DFT results

At the DFT (PBEsol) level, CFeLaN [P4/nmm, No. 129] shows an average DOS within approximately ±0.2 eV of the Fermi level of 0.400 states/eV per atom, a polycrystalline shear modulus in the Voigt-Reuss-Hill approximation of 89.72 GPa, an isotropic Young's modulus in the Voigt–Reuss–Hill (VRH) scheme of 234.3 GPa, an elastic tensor component C$_{11}$ of 319.2 GPa, an elastic tensor component C$_{12}$ of 177.3 GPa and an elastic tensor component C$_{13}$ of 134.5 GPa.
According to hybrid DFT (HSE06), Ca$_4$LaSTe$_7$Y$_3$ [C2/m, No. 12] (middle one of the dopant pairs) (remark: doubtful: it includes the strain energy of another functional's geometry) has a pair interaction energy E$_{int}$ (negative values indicate attraction) of 0.234 eV.